[r2SCAN] CuAgAu2 (P4/mmm): shear modulus = 28 GPa, Young's modulus = 80 GPa